Calculated properties

AlB2N3 [Cm] (+2% uniaxial strain along [001]) was studied in r2SCAN meta-GGA, where its energy relative to the unstrained cell equals 2.029 meV/atom and its uniaxial stress, positive in tension equals 4.133 GPa.
Within DFT (PBE), Mg₂Cd₂Se₃Te [Cm] (+1.2% equibiaxial strain in (001)) is found to have an energy relative to the unstrained cell of 1.359 meV/atom and a mean in-plane stress, positive in tension of 0.622 GPa.
monoclinic Cu₂SnS₃ (+1.6% equibiaxial strain in (100)) was studied in MACE-MPA-0 (machine-learned potential), where its energy relative to the unstrained cell equals 3.823 meV/atom and its mean in-plane stress, positive in tension equals 1.837 GPa.
ordered Ta₀.₇₅Nb₀.₂₅C [I4/mmm] (uniaxial [100] strain of -2.25%) was studied in PET-MAD-S 1.6 (machine-learned potential), where its energy relative to the unstrained cell equals 11.55 meV/atom and its uniaxial stress, positive in tension equals -15.26 GPa.
Within rigid-ion Morse (force field), ordered Sn₀.₅Si₀.₅O₂ [P2₁/c] (-1.2% equibiaxial strain in (001)) is found to have an energy relative to the unstrained cell of 4.444 meV/atom and a mean in-plane stress, positive in tension of -6.037 GPa.
Within MEAM (force field), MnFeCoNi [Pmm2] (uniaxial [100] strain of +1.6%) is found to have an energy relative to the unstrained cell of 1.530 meV/atom and a uniaxial stress, positive in tension of 2.598 GPa.
ordered Sn₀.₁Si₀.₄Ge₀.₅ [R3m] (-0.5% equibiaxial strain in (101̄0)) was studied in GFN1-xTB (tight binding), where its energy relative to the unstrained cell equals 0.492 meV/atom and its mean in-plane stress, positive in tension equals -0.652 GPa.
Cu₂InScO₄ [P3̄1m] (uniaxial [0001] strain of +3%) was studied in CHGNet 0.3.0+D3(BJ) (machine-learned potential), where its energy relative to the unstrained cell equals 7.572 meV/atom and its uniaxial stress, positive in tension equals 6.349 GPa.
AlBN₂ [Pmc2₁] (uniaxial [100] strain of +1%) was studied in r2SCAN meta-GGA, where its energy relative to the unstrained cell equals 1.028 meV/atom and its uniaxial stress, positive in tension equals 4.617 GPa.
Within r²SCAN+D3(BJ)-ATM, ordered InP₀.₂As₀.₈ [I4̄] (+2% equibiaxial strain in (001)) is found to have an energy relative to the unstrained cell of 5.412 meV/atom and a mean in-plane stress, positive in tension of 1.540 GPa.
Within MACE-MPA-0 (machine-learned potential), ordered AlP₀.₂₅As₀.₇₅ [Amm2] (shear strain of +1.8% between the [001] and [010] directions) is found to have an energy relative to the unstrained cell of 1.157 meV/atom and a shear stress of 0.908 GPa.
Pb₂FeNbO₆ [P4/mmm] ((100) in-plane biaxial strain of +1%, no out-of-plane cell relaxation) was studied in SevenNet-0 (machine-learned potential), where its energy relative to the unstrained cell equals 2.648 meV/atom and its mean in-plane stress, positive in tension equals 3.110 GPa.
Within rev-vdW-DF2, Pb₄SSeTe₂ [C2/m] (uniaxial [100] strain of +0.75%) is found to have an energy relative to the unstrained cell of 0.243 meV/atom and a uniaxial stress, positive in tension of 0.324 GPa.
GeSbSe [Pnna] (+0.75% equibiaxial strain in (001)) was studied in PBE+D3(BJ), where its energy relative to the unstrained cell equals 0.561 meV/atom and its mean in-plane stress, positive in tension equals 0.463 GPa.
Within PET-OMat-S (machine-learned potential), Zn2GaIn3O8 [R-3m] (+2.4% biaxial strain in the (0001) plane, other dimensions held) is found to have an energy relative to the unstrained cell of 13.64 meV/atom and a mean in-plane stress, positive in tension of 6.741 GPa.
Within SevenNet-0 (machine-learned potential), a sheet of NiSnO₂Cl₂ (uniaxial ε = +1.5% along the shortest lattice translation) is found to have an energy relative to the unstrained cell of 1.304 meV/atom and a uniaxial stress, positive in tension of 1.232 N/m.
La₃Ti₂AlO₉ [P4/mmm] (+2% equibiaxial strain in (100)) was studied in PET-MAD-S 1.6 (machine-learned potential), where its energy relative to the unstrained cell equals 9.925 meV/atom and its mean in-plane stress, positive in tension equals 6.586 GPa.
Within rigid-ion Morse (force field), ordered Zr₀.₅Ti₀.₅O₂ [Cmmm] (+0.8% equibiaxial strain in (100)) is found to have an energy relative to the unstrained cell of 2.169 meV/atom and a mean in-plane stress, positive in tension of 3.694 GPa.
TiV₄Si₃ [I4/mcm] (+2.4% equibiaxial strain in (001)) was studied in DFT-LDA, where its energy relative to the unstrained cell equals 19.56 meV/atom and its mean in-plane stress, positive in tension equals 10.03 GPa.
C15 TaV₂ (-1.5% equibiaxial strain in (001)) was studied in SevenNet-0 (machine-learned potential), where its energy relative to the unstrained cell equals 4.911 meV/atom and its mean in-plane stress, positive in tension equals -3.475 GPa.
tetragonal SiS2 [I-42d] (+1.5% biaxial strain in the (001) plane, other dimensions held) was studied in r2SCAN meta-GGA, where its energy relative to the unstrained cell equals 1.529 meV/atom and its mean in-plane stress, positive in tension equals 0.802 GPa.
Within DFT-LDA, In3PAsSb [P3m1] (+4.5% shear strain between [1-100] and [0001]) is found to have an energy relative to the unstrained cell of 3.999 meV/atom and a shear stress of 0.989 GPa.
Within PET-OMat-S (machine-learned potential), MgMnGe [P4/nmm] (-2.25% uniaxial strain along [001], other dimensions held) is found to have an energy relative to the unstrained cell of 3.798 meV/atom and a uniaxial stress, positive in tension of -3.473 GPa.
InGaPAs [P3m1] (uniaxial [0001] strain of +1.5%) was studied in DFT (PBEsol), where its energy relative to the unstrained cell equals 2.079 meV/atom and its uniaxial stress, positive in tension equals 1.923 GPa.